Simulation summary

Compound & Symmetry & Functional & Result \\
\hline
Na$_2$AlInH$_8$ & Amm2 & PET-OMat-S (machine-learned potential) & Voigt–Reuss–Hill shear modulus 5.88 GPa; Hill Young's modulus E$_H$ 15.08 GPa; highest Gamma-point phonon wavenumber of the calculated cell 1783 cm-1; mixing enthalpy with respect to Cmcm NaInH$_4$ and Cmcm NaAlH$_4$ 2.672 meV/atom; VRH Poisson's ratio 0.282; isotropic aggregate V$_P$ 3.223 km/s \\
Cu3HgAl8 & Pm-3m & PET-OMat-S (machine-learned potential) & Voigt–Reuss–Hill shear modulus 37.48 GPa; Hill Young's modulus E$_H$ 98.23 GPa; highest Gamma-point phonon wavenumber of the calculated cell 312.3 cm-1; mixing enthalpy with respect to Fm-3m HgAl$_2$ and Fm-3m CuAl$_2$ -1.176 meV/atom; VRH Poisson's ratio 0.310; isotropic aggregate V$_P$ 5.271 km/s \\
MgCu$_2$SnTe$_4$ & P-42m & PET-OMat-S (machine-learned potential) & Voigt–Reuss–Hill shear modulus 16.44 GPa; Hill Young's modulus E$_H$ 43.62 GPa; C11 55.16 GPa; C12 34.76 GPa; C13 35.46 GPa; C33 56.28 GPa \\
Re4S4TeSe3 & R3m & MACE-MPA-0 (machine-learned potential) & Voigt–Reuss–Hill shear modulus 47.96 GPa; Hill Young's modulus E$_H$ 123.8 GPa; highest Gamma-point phonon wavenumber of the calculated cell 447.8 cm-1; mixing enthalpy with respect to F-43m ReSTe and F-43m ReSSe 1.69 meV/atom; VRH Poisson's ratio 0.290; isotropic aggregate V$_P$ 4.353 km/s \\